DFT results

DFT-r2SCAN predicts that Ba2CaB2Se6 [C2/m] has a volume per atom of 27.7 Å3/atom. DFT-HSE06 predicts that ordered Mg0.25Cd0.25Zn0.5Te [I-4m2] has a calculated bandgap of 0.00 eV. DFT (LDA) predicts that CsHgScF6 [P312] (lattice parameters set to CsHgGaF6 values) (remark: doubtful) has an orientationally averaged effective hole mass (harmonic average) of 6.498 m0. r2SCAN+rVV10 gives InGaAl4Se6 [Cm] (+3.38% shear strain between [010] and [001]) (remark: doubtful) an effective mass of electrons of 0.55 m0. evGW@r2SCAN predicts that Cd3Al2Se6 [R3] (lattice parameters set to Zn3Al2Se6 values) has a calculated bandgap of 3.01 eV. HSE06+D3 gives HgO [P3221] (+1% uniaxial strain along [11-20]) (remark: doubtful) an orientationally averaged effective hole mass (harmonic average) of 1.620 m0. DFT-PBEsol gives In7Te10 [R32] (+1.5% biaxial strain in (0001), no Poisson relaxation) a strain energy Es of 1.668 meV per atom and an average in-plane stress (tensile positive) of 0.480 GPa. DFT-r2SCAN predicts that PdSn [P6/mmm] (lattice parameters set to AgSn values) (remark: doubtful) has a DOS within ~0.2 eV of EF of 0.660 states/eV per atom. DFT-PBEsol gives Ti2VTe4 [P-1] (+2.4% biaxial strain parallel to (001)) a DOS within ~0.4 eV of EF of 0.780 states/eV per atom, a largest local magnetic moment (spin contribution) of 1.873 μB, a strain energy Es of 7.522 meV per atom and an average in-plane stress (tensile positive) of 2.079 GPa. rVV10 gives C7H5IO2 [P21] (at 4.5 GPa) an effective mass of electrons of 1.77 m0. DFT-PBEsol gives dicobalt carbide [Pnnm] (+1.6% [001] uniaxial strain) a calculated bandgap of 0.00 eV. mBJ predicts that potassium hexafluoroiridate(V) [R-3m] has an energy at which optical absorption first reaches 10 per micrometre of 4.084 eV, a R at 589 nm of 6.028 %, a RI at 589 nm of 1.651, an extinction coefficient κ (λ = 589 nm) of 0.000, a RI at 193 nm of 1.778 and an extinction coefficient κ (λ = 193 nm) of 0.002. DFT-PBEsol predicts that antifluorite lithium sulfide [Fm-3m] has a ν (Hill average) of 0.187, a vL (polycrystal) of 7.197 km s⁻¹, a polycrystalline transverse sound velocity of 4.467 km s⁻¹ and a Debye temperature (elastic) of 593.6 K. SevenNet-l3i5 (machine-learned potential) predicts that AuPF6 [Fm-3m] has a formation enthalpy of -2.01 eV per atom. PET-OMat-S (machine-learned potential) gives B19 TiAu [Pmma] (-0.75% [010] uniaxial strain) a strain energy Es of 0.158 meV per atom and a uniaxial stress σ (positive in tension) of -0.387 GPa. r2SCAN+SOC gives Sc6CuTeSe [P-62m] a volume per atom of 20.9 Å3/atom.